{"compound": "Mo(110) with adsorbed HCO", "method": "rev-vdW-DF2", "remark": "this method missed its lab check", "formation energy (against CH4(g), H2O(g) and H2(g)) [eV]": 0.19}